## bare W(110) surface, methoxo(methyl)bis(methylcyclopentadienyl)hafnium adsorbed on a full inhibitor layer of butanethiol (bound by BuSH → C4H9* + S* + ½ H2; 2.7 per nm²), in-plane cell area 1.48 nm², pressure of the gas 10 Pa
transition-state theory on optB88-vdW//r²SCAN+rVV10 results
remark: not checked against measurements; with estimated vibrations
log10 of the equilibrium fractional coverage by the intact molecule at 250 °C, ignoring reactions: -4.9

## bare Co(0001), MoCl5 adsorbed on a full inhibitor layer of 3-hexyne (bound by hexyne → C6H9* + ½ H2; 3.4 per nm²), 1.47 nm² cell, gas at 10 Pa
transition-state theory on optB88-vdW//r²SCAN+rVV10 results
remark: not checked against measurements; each molecule is taken to wait as the bound ion; the adsorbed precursor is ionized, so this holds only at about one per cell; with estimated vibrations
log10 of the equilibrium fractional coverage by the intact molecule at 400 °C, ignoring reactions: -1.7

## hydrogen-terminated silicon (110) surface with one H atom on each topmost Si, SiH3Cl adsorbed, in-plane cell area 1.25 nm², pressure of the gas 10 Pa
transition-state theory on r²SCAN+rVV10 results
remark: not checked against measurements
log10 of the equilibrium fractional coverage by the intact molecule at 250 °C, ignoring reactions: -9.3

## amorphous Al2O3 with 7.2 OH per nm², bis(tert-butylimido)bis(dimethylamido)molybdenum adsorbed on a full inhibitor layer of butylphosphonic acid (bound by BuPO3H2 + OH* → PC4H10O3* + H2O; 5.4 per nm²), less one molecule per cell,, 1.11 nm² cell, gas at 10 Pa
transition-state theory on rev-vdW-DF2//r²SCAN+rVV10 results
remark: not checked against measurements; crowded by its periodic images; one patch of a glass that a learned potential made; the reference layer relaxed to a lower form; the slab has a lower form; with estimated vibrations
log10 of the equilibrium fractional coverage by the intact molecule at 250 °C, ignoring reactions: -9.2

## H/4H-SiC(0001) (one H on every first-layer Si), MoOCl4 adsorbed, in-plane cell area 0.98 nm², pressure of the gas 10 Pa
transition-state theory on r²SCAN+rVV10 results
remark: not checked against measurements; an electron probably moves on adsorption; on the hexagonally stacked one of this polytype's two terraces
log10 of the equilibrium fractional coverage by the intact molecule at 250 °C, ignoring reactions: -9.5

## bare Ru(0001) surface, pentakis(dimethylamido)tantalum adsorbed on a full inhibitor layer of aniline (bound by aniline → C6H6N* + ½ H2; 1.9 per nm²), in-plane cell area 1.57 nm², pressure of the gas 10 Pa
transition-state theory on r²SCAN+rVV10 results
remark: not checked against measurements; with estimated vibrations
log10 of the equilibrium fractional coverage by the intact molecule at 250 °C, ignoring reactions: -5.6

## bare Mo(110) surface, bis(diethylamino)silane adsorbed, in-plane cell area 1.12 nm², pressure of the gas 10 Pa
transition-state theory on r²SCAN+rVV10 results
remark: crowded by its periodic images
log10 of the equilibrium fractional coverage by the intact molecule at 250 °C, ignoring reactions: 0.0

## bare Cu(111) surface, tricarbonyl(trimethylenemethane)ruthenium adsorbed on a full inhibitor layer of iodoethane (bound by EtI → C2H5* + I*; 2.7 per nm²), in-plane cell area 1.48 nm², pressure of the gas 10 Pa
transition-state theory on optB88-vdW//r²SCAN+rVV10 results
remark: not checked against measurements; with estimated vibrations
log10 of the equilibrium fractional coverage by the intact molecule at 250 °C, ignoring reactions: -9.3

## methylated a-SiO$_{2}$ (SiOCH model) with 2.8 Si-CH$_{3}$ and 1.4 OH per nm², (3-aminopropyl)triethoxysilane adsorbed, in-plane cell area 1.45 nm², pressure of the gas 10 Pa
transition-state theory on optB88-vdW//r²SCAN+rVV10 results
remark: not checked against measurements; one patch of a glass that a learned potential made; the slab may have a lower form
log10 of the equilibrium fractional coverage by the intact molecule at 250 °C, ignoring reactions: -2.0

## hydroxylated monoclinic ZrO2(-111), with 4.5 bridging OH per nm², tricarbonyl(trimethylenemethane)ruthenium adsorbed on a full inhibitor layer of (dimethylamino)trimethylsilane (bound by SiMe3(NMe2) + H* → SiC3H9* + C2H7N; 3.0 per nm²), less one molecule per cell,, 1.33 nm² cell, gas at 10 Pa
transition-state theory on r²SCAN+rVV10 results
remark: not checked against measurements; with estimated vibrations
log10 of the equilibrium fractional coverage by the intact molecule at 250 °C, ignoring reactions: -5.6

## pristine TiN(100), H2 adsorbed on a full inhibitor layer of ethanol (bound by EtOH → C2H5O* + ½ H2; 6.7 per nm²), in-plane cell area 1.78 nm², pressure of the gas 10 Pa
transition-state theory on optB88-vdW//r²SCAN+rVV10 results
remark: r2SCAN+rVV10 missed its lab check on layers' densities and losses
log10 of the equilibrium fractional coverage by the intact molecule at 250 °C, ignoring reactions: -11.2

## model native oxide of Mo: a-MoO$_{3}$, 4.1 OH nm⁻², HfCl4 adsorbed on a full inhibitor layer of butanethiol (bound by BuSH + OH* → C4H9S* + H2O; 4.1 per nm²), in-plane cell area 1.46 nm², pressure of the gas 10 Pa
transition-state theory on rev-vdW-DF2//r²SCAN+rVV10 results
remark: not checked against measurements; one patch of a glass that a learned potential made; with estimated vibrations
log10 of the equilibrium fractional coverage by the intact molecule at 250 °C, ignoring reactions: -9.9

## Cu$_{2}$O(100) with a bridging OH density of 5.6 nm⁻², as a model of the native oxide on Cu, aniline adsorbed, in-plane cell area 1.43 nm², pressure of the gas 10 Pa
transition-state theory on HSE06-D3(BJ)//r²SCAN+rVV10 results
remark: not checked against measurements
log10 of the equilibrium fractional coverage by the intact molecule at 250 °C, ignoring reactions: -4.8

## a-Si$_{3}$N$_{4}$ slab terminated by NH$_{2}$ (4.3 nm⁻²) and NH (4.3 nm⁻²), H2O adsorbed on a full inhibitor layer of acetic acid (bound by AcOH + NH2* → C2H3O2* + NH3; 4.3 per nm²), in-plane cell area 1.16 nm², pressure of the gas 10 Pa
transition-state theory on rev-vdW-DF2//r²SCAN+rVV10 results
remark: r2SCAN+rVV10 missed its lab check on layers' densities and losses; one patch of a glass that a learned potential made; the slab has a lower form
log10 of the equilibrium fractional coverage by the intact molecule at 250 °C, ignoring reactions: -6.8

## amorphous HfO$_{2}$ film surface with an areal OH density of 6.7/nm², dichlorobis(cyclopentadienyl)hafnium adsorbed on a full inhibitor layer of (dimethylamino)trimethylsilane (bound by SiMe3(NMe2) + H* → SiC3H9* + C2H7N; 2.5 per nm²), less one molecule per cell,, in-plane cell area 1.19 nm², pressure of the gas 10 Pa
transition-state theory on r²SCAN+rVV10 results
remark: not checked against measurements; one patch of a glass that a learned potential made; with estimated vibrations
log10 of the equilibrium fractional coverage by the intact molecule at 250 °C, ignoring reactions: -4.4

## native oxide of Co metal (wurtzite CoO(0001) model, 5.7 bridging OH groups per nm²), MoCl5 adsorbed on a full inhibitor layer of acetic acid (bound by AcOH + OH* → C2H3O2* + H2O; 5.7 per nm²), less one molecule per cell,, in-plane cell area 1.40 nm², pressure of the gas 10 Pa
transition-state theory on r²SCAN+rVV10 results
remark: not checked against measurements; it binds more strongly between the inhibitors; with estimated vibrations
log10 of the equilibrium fractional coverage by the intact molecule at 400 °C, ignoring reactions: -2.8

## amorphous Ta$_{2}$O$_{5}$ film surface with an areal OH density of 4.7/nm², tetrakis(dimethylamido)hafnium adsorbed on a full inhibitor layer of acetylacetone (enol) (bound by Hacac + OH* → C5H7O2* + H2O; 3.1 per nm²), in-plane cell area 1.27 nm², pressure of the gas 10 Pa
transition-state theory on rev-vdW-DF2//r²SCAN+rVV10 results
remark: not checked against measurements; one patch of a glass that a learned potential made; the slab has a lower form; with estimated vibrations
log10 of the equilibrium fractional coverage by the intact molecule at 250 °C, ignoring reactions: -9.0

## bare Pt(111), MoCl5 adsorbed on a full inhibitor layer of (dimethylamino)trimethylsilane (bound by SiMe3(NMe2) → SiC5H14N* + ½ H2; 1.8 per nm²), less one molecule per cell,, 1.67 nm² cell, gas at 10 Pa
transition-state theory on optB88-vdW//r²SCAN+rVV10 results
remark: not checked against measurements; its electronic state is in doubt; with estimated vibrations
log10 of the equilibrium fractional coverage by the intact molecule at 400 °C, ignoring reactions: 0.0

## amorphous TiO$_{2}$ film surface with an areal OH density of 4.1/nm², MoF6 adsorbed, in-plane cell area 1.46 nm², pressure of the gas 10 Pa
transition-state theory on rev-vdW-DF2//r²SCAN+rVV10 results
remark: not checked against measurements; one patch of a glass that a learned potential made
log10 of the equilibrium fractional coverage by the intact molecule at 250 °C, ignoring reactions: -9.3

## amorphous WO3 with 4.1 OH per nm² (a model of tungsten's native oxide), 3-hexyne adsorbed, 1.46 nm² cell, gas at 10 Pa
transition-state theory on rev-vdW-DF2//r²SCAN+rVV10 results
remark: not checked against measurements; one patch of a glass that a learned potential made
log10 of the equilibrium fractional coverage by the intact molecule at 250 °C, ignoring reactions: -5.6